Calculated properties

[r2SCAN] W3CrMn8 in #156: optical reflectivity at a wavelength of 589 nm = 62.92 %, real refractive index (589 nm) = 3.191, optical constant k at λ = 589 nm = 4.106, real refractive index (193 nm) = 1.016, optical constant k at λ = 193 nm = 2.688